DFT results

With LAK ΔSCF on r²SCAN geometries, we obtain for a Zn atom (neighbours O at 1.98, 2.05, 2.09 and 2.33 Å; H at 1.74 Å; nearest metal In at 3.10 Å; 1.74 Å from the defect) at interstitial H (charge -1; as H on metal; nearest metals Zn at 1.7 Å, In at 2.0 Å, Zn at 2.1 Å, Ga at 2.7 Å and Ga at 3.4 Å) in a-InGaZnO₄ model prepared by cooling at 270 K/ps (remark: not checked against measurements; a learned potential made the glass; usually not the lowest form at this charge; without the cell's charged background, about 0.2 eV higher per unit of positive charge) a core-level Zn 2p binding-energy shift (relative to its element's mean in the defect-free film) of 0.24 eV.